Calculations on Pt2Te (P6_3/mmc) with r2SCAN yield a N(E) within ~0.2 eV of EF of 0.455 states/eV per atom, a VRH shear modulus G of 47.36 GPa, a VRH Young's modulus of 129.5 GPa, an elastic constant C11 of 213.8 GPa, an elastic constant C12 of 134.2 GPa and an elastic constant C13 of 137.6 GPa.
With PBEsol, we obtain for BaCoGa6 (P4/mmm) (at 15 GPa) a N(E) within ~0.2 eV of EF of 0.397 states/eV per atom.